DFT results

Mn on Ga's site in InGaZnO4 (P2/m) (Ga and Zn ordered in rows, charge +2, spin 1, about Cs symmetry, nucleus: Ga with 5 O at 1.85 to 2.09 Å, 3.35 Å from the atom with the most spin, mean of 2 alike) was studied in DD-PBE0 on HSE06 geometries, where its CQ(⁶⁹Ga) equals 31.1 MHz and its spin-up minus spin-down electron count in the atom's Voronoi cell equals 0.001 electrons.
Within r²SCAN on HSE06 geometries, the vacancy–boron complex (V_{Ga}–B_{Ga}) in wurtzite GaN (charge -2, spin 1/2, about C1 symmetry, nucleus: Ga with 4 N at 1.93 to 2.00 Å, 2.0 Å from the atom with the most spin) (remark: the sign means little, as η is near 1) is found to have a CQ(⁶⁹Ga) of -16.3 MHz.
Within DD-PBE0 on HSE06 geometries, the vacancy–titanium complex (V_{Ga}–Ti_{Ga}) in monoclinic Ga2O3 (charge 0, spin 1, on the Ga site with 4 O at a mean 1.84 Å and the Ga site with 4 O at a mean 1.84 Å, about C2h symmetry, nucleus: Ga with 4 O at 1.83 to 1.88 Å, 3.25 Å from the atom with the most spin, mean of 4 alike) is found to have a CQ(⁶⁹Ga) of 15.0 MHz and a spin-up minus spin-down electron count in the atom's Voronoi cell of -0.001 electrons.